Calculated properties

Calculations on Ge3SiO8 (space group Cmmm) (+1% biaxial strain in the (001) plane) with GGA-PBEsol (remark: without LO-TO splitting) yield a top optical phonon of 826 cm-1.
Calculations on tetragonal Cd<sub>2</sub>PbSSe<sub>2</sub> (space group I-4m2) with r²SCAN (remark: without LO-TO splitting) yield a top optical phonon of 245 cm-1.